Simulation summary

α-cristobalite SiO2(101) at a hydroxyl coverage of 4.9 nm⁻² (one OH per silanol Si), reaction O-InEt2* + H2O → O-InEt(OH)* + C2H6 (co-reactant's ligand exchange; following O-H* + InEt3 → O-InEt2* + C2H6; the grafted In is bonded to one O and one OH of the surface), 1.63 nm² cell
functional: transition-state theory on r2SCAN+rVV10
remark: this method missed its lab check on barriers
log10(r/s⁻¹) per free site from the gas at 1 Torr and 100 °C: -0.9
log10(r/s⁻¹) per free site from the gas at 1 Torr and 200 °C: -0.3
log10(r/s⁻¹) per free site from the gas at 1 Torr and 300 °C: 0.1
log10(r/s⁻¹) per free site from the gas at 1 Torr and 400 °C: 0.4
log10 k for the surface reaction of the adsorbed reactant (k in s⁻¹, 100 °C): -0.6
log10 k for the surface reaction of the adsorbed reactant (k in s⁻¹, 200 °C): 2.1

(111)-oriented germanium in which every top surface atom carries one H atom, etch step (*Ge)SiBr3 + H2O(g) → *GeH + SiBr3(OH)(g) (H2O breaking the last Si-Ge back bond), 1.25 nm² cell
functional: transition-state theory on HSE06-D3(BJ)//r2SCAN+rVV10
remark: r2SCAN+rVV10 missed its lab check on barriers
log10(r/s⁻¹) for barrier crossing per vacant site from the gas at 1 Torr and 25 °C: -25.4
log10(r/s⁻¹) for barrier crossing per vacant site from the gas at 1 Torr and 250 °C: -13.7
log10(r/s⁻¹) for barrier crossing per vacant site from the gas at 1 Torr and 600 °C: -7.4
log₁₀ of the surface reaction rate constant k (s⁻¹) from the adsorbed state at 25 °C: -20.0
log₁₀ of the surface reaction rate constant k (s⁻¹) from the adsorbed state at 250 °C: -7.3

hydroxylated bixbyite In2O3(111) with 3.4×10¹⁴ cm⁻² bridging OH groups, reaction O-GaCl2* + H2O → O-GaCl(OH)* + HCl (co-reactant's ligand exchange; following O-H* + GaCl3 → O-GaCl2* + HCl; the grafted Ga is bonded to one O and one OH of the surface), 1.78 nm² cell
functional: transition-state theory on RPBE//r2SCAN+rVV10
remark: r2SCAN+rVV10 missed its lab check on barriers; a lower path may exist; the barrier may be largely the molecule's release from another site; the products lie above the transition state
log10(rate/s⁻¹) per free site from the gas at 1 Torr, 200 °C: -2.3
log10(rate/s⁻¹) per free site from the gas at 1 Torr, 300 °C: -1.3
log10(rate/s⁻¹) per free site from the gas at 1 Torr, 400 °C: -0.6
log10 k (s⁻¹) for barrier crossing from the adsorbed state, 100 °C: 2.1
log10 k (s⁻¹) for barrier crossing from the adsorbed state, 200 °C: 4.7
log10 k (s⁻¹) for barrier crossing from the adsorbed state, 300 °C: 6.3

hydroxylated anatase TiO2(001), with 4.7 terminal OH per nm², reaction OH* + NH3 → NH2* + H2O (surface group's replacement), 1.28 nm² cell
functional: transition-state theory on r2SCAN+rVV10
remark: not checked against measurements; a barrierless path may exist; the barrier may be largely the molecule's release from another site; the products lie above the transition state
log10(rate/s⁻¹) per free site from the gas at 1 Torr, 100 °C: -2.6
log10(rate/s⁻¹) per free site from the gas at 1 Torr, 200 °C: -1.6
log10(rate/s⁻¹) per free site from the gas at 1 Torr, 300 °C: -0.9
log10(rate/s⁻¹) per free site from the gas at 1 Torr, 400 °C: -0.4
log10 k (s⁻¹) for barrier crossing from the adsorbed state, 100 °C: -2.1
log10 k (s⁻¹) for barrier crossing from the adsorbed state, 200 °C: 1.1

adsorbate-free GaAs(110) at an in-plane lattice strain of −1.5%, reaction AsH3(g) → AsH2* + H* (dissociative adsorption; AsH2 goes to the Ga atom and H to the As atom) at two bonded surface atoms (bare Ga and bare As), 1.31 nm² cell
functional: transition-state theory on r2SCAN+rVV10
remark: this method missed its lab check on barriers
log10(rate/s⁻¹) per free site from the gas at 1 Torr, 400 °C: -1.5
log10(rate/s⁻¹) per free site from the gas at 1 Torr, 550 °C: -0.6
log10(rate/s⁻¹) per free site from the gas at 1 Torr, 700 °C: 0.0
log10 k (s⁻¹) for barrier crossing from the adsorbed state, 400 °C: 4.4
log10 k (s⁻¹) for barrier crossing from the adsorbed state, 550 °C: 5.9
log10 k (s⁻¹) for barrier crossing from the adsorbed state, 700 °C: 7.0

β-Si3N4(0001) with 6.0 × 10¹⁴ Si-H and 6.0 × 10¹⁴ NH cm⁻², etch step (*N)2(*NH)SiH + HF(g) → (*N)2(*NH)SiF + H2(g) (HF replacing H), 1.50 nm² cell
functional: transition-state theory on r2SCAN+rVV10
remark: this method missed its lab check on barriers
log10(r/s⁻¹) for barrier crossing per vacant site from the gas at 1 Torr and 25 °C: -15.4
log10(r/s⁻¹) for barrier crossing per vacant site from the gas at 1 Torr and 250 °C: -7.6
log10(r/s⁻¹) for barrier crossing per vacant site from the gas at 1 Torr and 600 °C: -3.4
log₁₀ of the surface reaction rate constant k (s⁻¹) from the adsorbed state at 25 °C: -13.5
log₁₀ of the surface reaction rate constant k (s⁻¹) from the adsorbed state at 250 °C: -2.3
log₁₀ of the surface reaction rate constant k (s⁻¹) from the adsorbed state at 600 °C: 3.6

(2×1) Si(100) with one bromine atom chemisorbed on each atom of the surface dimers, etch step (*Si)2(*SiBr)SiBr + MeOH(g) → (*Si)2(*SiBr)Si(OCH3) + HBr(g) (MeOH replacing Br), 1.18 nm² cell
functional: transition-state theory on HSE06-D3(BJ)//r2SCAN+rVV10 with a ωB97M-V cluster correction
remark: r2SCAN+rVV10 missed its lab check on barriers; this method's largest rise lies between other states
log10(r/s⁻¹) for barrier crossing per vacant site from the gas at 1 Torr and 25 °C: -10.5
log10(r/s⁻¹) for barrier crossing per vacant site from the gas at 1 Torr and 250 °C: -5.8
log10(r/s⁻¹) for barrier crossing per vacant site from the gas at 1 Torr and 600 °C: -3.1
log₁₀ of the surface reaction rate constant k (s⁻¹) from the adsorbed state at 25 °C: -4.0
log₁₀ of the surface reaction rate constant k (s⁻¹) from the adsorbed state at 250 °C: 1.8

clean Si0.5Ge0.5(001)-(2×1) strained to Si (−2.0%), reaction SiH3CH3(g) → SiH2CH3* + H* (dissociative adsorption; SiH2CH3 goes to the Ge atom and H to the Si atom) at the two atoms of one dimer (bare Si and bare Ge), 2.36 nm² cell
functional: transition-state theory on r2SCAN+rVV10
remark: this method missed its lab check on barriers; one random arrangement of the alloy
log10(rate/s⁻¹) per free site from the gas at 1 Torr, 400 °C: 3.2
log10(rate/s⁻¹) per free site from the gas at 1 Torr, 600 °C: 3.0
log10(rate/s⁻¹) per free site from the gas at 1 Torr, 800 °C: 3.0
log10(rate/s⁻¹) per free site from the gas at 1 Torr, 1000 °C: 2.9
log10 k (s⁻¹) for barrier crossing from the adsorbed state, 400 °C: 9.5
log10 k (s⁻¹) for barrier crossing from the adsorbed state, 600 °C: 10.2

otherwise H-covered diamond(111), reaction H(g) + CH3* → CH4(g) (abstraction by a radical) at a surface C atom, a neighbouring C bears H, 0.88 nm² cell
functional: transition-state theory on r2SCAN+rVV10
remark: this method missed its lab check on barriers
log10(rate/s⁻¹) per free site from the gas at 1 Torr, 700 °C: 0.4
log10(rate/s⁻¹) per free site from the gas at 1 Torr, 900 °C: 1.2
log10(rate/s⁻¹) per free site from the gas at 1 Torr, 1100 °C: 1.9